First-principles data

When an O vacancy with added H near the interface of amorphous HfO2 on amorphous InGaZn4O7 (6.7 Å into the amorphous InGaZn4O7 from interface 1) is calculated with HSE (remark: one site in one model; one charge is only metastable; the glass itself may hold the carrier; the passivant doesn't stay bonded at the defect; includes a wider rearrangement of the stack; its depth differs with its charge; this method missed its lab check), the transition level above valence band of amorphous InGaZn4O7 (+3/+1) is 2.82 eV. When V_O + N near the interface of a-Al2O3 on a-InGaZn4O7 (2.2 Å into the a-InGaZn4O7 from interface 1) is calculated with TASK (remark: one site in one model; a metastable level in HSE06; the glass itself may hold the carrier; the same calculation in HSE06 missed its lab check), the transition level above valence band of amorphous InGaZn4O7 (+1/0) is 0.13 eV.